| Formula | Space group | Functional | Result |
|---|---|---|---|
| MnCoNaRbSe₃ | P2₁/m | r2SCAN meta-GGA | largest atomic magnetic moment 4.13 μ_B; magnetization 0.00 T; energy of the lowest non-ferromagnetic order relative to the ferromagnetic state -183 meV per magnetic atom |
| Hf₂CoLaN₄ | Pmma | r2SCAN meta-GGA | calculated VBM–CBM gap 0.00 eV |